DFT results

- tetragonal Ni-Al compound NiAl₅ (No. 123), (110) surface, 5.9 Å film: r2SCAN (remark: doubtful) electronic density of states near the Fermi level (within about 0.2 eV) 0.440 states/eV per atom
- tetragonal Ti-Mo-Zn compound Ti₃Mo₂Zn (No. 123), (101) surface, 6.0 Å film: HSE06 (remark: doubtful: the average over energy may be far from the value at the Fermi level itself, and can even change the other way) electronic density of states near the Fermi level (within about 0.2 eV) 0.819 states/eV per atom
- rhombohedral Ba-Pt-Cu compound Ba₂PtCu (No. 160), (112̄0) surface, 4.4 Å film: HSE06 electronic density of states near the Fermi level (within about 0.2 eV) 0.804 states/eV per atom
- RuB2 (Pmmn): r2SCAN electronic density of states near the Fermi level (within about 0.2 eV) 0.191 states/eV per atom
- rhombohedral Ge₂Si₇C (No. 160), (112̄0) surface, 7.5 Å film: SCAN+rVV10 electronic density of states near the Fermi level (within about 0.2 eV) 0.286 states/eV per atom
- CoNi2Te2 (Ibam): HSE06 electronic density of states near the Fermi level (within about 0.2 eV) 0.340 states/eV per atom
- orthorhombic Co-Pt-Ni compound Co₂PtNi₄ (No. 44): r2SCAN electronic density of states near the Fermi level (within about 0.2 eV) 0.939 states/eV per atom, spin polarisation in the vicinity of the Fermi level -66.65 %, Hill shear modulus 87.18 GPa, Young's modulus E in the Hill approximation 231.1 GPa, largest atomic spin magnetic moment 2.081 μB, ν_H 0.325
- barium nickel oxide (BaNiO₂), thin film exposing the (100) face, about 14 Å thick, with Se for the outermost O: PBEsol electronic density of states near the Fermi level (within about 0.2 eV) 0.295 states/eV per atom, spin polarisation in the vicinity of the Fermi level 11.76 %, largest atomic spin magnetic moment 0.187 μB
- Hf5TaFe4 (P4/mmm), (110) surface, 6.6 Å film: PBEsol electronic density of states near the Fermi level (within about 0.2 eV) 1.074 states/eV per atom, spin polarisation in the vicinity of the Fermi level -31.63 %, largest atomic spin magnetic moment 0.958 μB
- trigonal Ti-Ta-W compound TiTaW (No. 156), (112̄0) surface, 11.3 Å film: LDA electronic density of states near the Fermi level (within about 0.2 eV) 1.208 states/eV per atom
- tetragonal zirconium nitride (Zr₂N) (No. 141): vdW-DF electronic density of states near the Fermi level (within about 0.2 eV) 0.433 states/eV per atom
- trigonal scandium carbide (Sc₂C) (No. 164), (112̄0) surface, 6.6 Å film: PBEsol electronic density of states near the Fermi level (within about 0.2 eV) 0.718 states/eV per atom
- Mg2HfZn3, (101) film, about 12 Å thick ({310} on the underlying cubic axes), with In for the outermost Mg: r2SCAN electronic density of states near the Fermi level (within about 0.2 eV) 0.506 states/eV per atom
- monoclinic VHfS₂Se₂ (No. 6): r2SCAN electronic density of states near the Fermi level (within about 0.2 eV) 0.301 states/eV per atom, spin polarisation in the vicinity of the Fermi level 69.64 %, largest atomic spin magnetic moment 1.337 μB
- Heusler MgNi2In (Fm-3m), (110) surface, 6.5 Å film: LDA electronic density of states near the Fermi level (within about 0.2 eV) 0.637 states/eV per atom
- WRu2Zn (P4/mmm), (110) surface, 6.5 Å film: HISS electronic density of states near the Fermi level (within about 0.2 eV) 0.631 states/eV per atom
- cubic Mg-Hf-Ni-Zn compound MgHfNiZn (No. 216), (110) surface, 8.9 Å film: r2SCAN+rVV10 electronic density of states near the Fermi level (within about 0.2 eV) 0.565 states/eV per atom
- Ba2LaAu (P4mm), (110) surface, 5.5 Å film: HSEsol+SOC electronic density of states near the Fermi level (within about 0.2 eV) 1.026 states/eV per atom
- trigonal Ir-Co-Al compound Ir₂CoAl (No. 156), (112̄0) surface, 5.4 Å film: r2SCAN electronic density of states near the Fermi level (within about 0.2 eV) 0.843 states/eV per atom, spin polarisation in the vicinity of the Fermi level 3.94 %, largest atomic spin magnetic moment 1.922 μB
- hexagonal strontium gold indium germanide (Sr₃AuIn₃Ge₂) (No. 189), (101̄0) surface, 13.0 Å film: BLYP electronic density of states near the Fermi level (within about 0.2 eV) 0.440 states/eV per atom
- monoclinic Mg-Ag-Ga compound Mg₃Ag₂Ga₉ (No. 12), (100) surface, 12.0 Å film: WC (remark: doubtful) electronic density of states near the Fermi level (within about 0.2 eV) 0.347 states/eV per atom
- tetragonal Mn-Ni-Al compound Mn₂NiAl₃ (No. 123), (110) surface, 7.8 Å film: WC electronic density of states near the Fermi level (within about 0.2 eV) 0.672 states/eV per atom, spin polarisation in the vicinity of the Fermi level -30.70 %, largest atomic spin magnetic moment 3.545 μB
- tetragonal Ta-Fe compound Ta₅Fe (No. 123), (110) surface, 6.7 Å film: vdW-DF-cx electronic density of states near the Fermi level (within about 0.2 eV) 1.337 states/eV per atom, spin polarisation in the vicinity of the Fermi level 6.53 %, largest atomic spin magnetic moment 0.853 μB
- hexagonal titanium bismuth selenide (TiBiSe₂) (No. 187), (112̄0) surface, 5.2 Å film: PBEsol electronic density of states near the Fermi level (within about 0.2 eV) 0.348 states/eV per atom, largest atomic spin magnetic moment 0.000 μB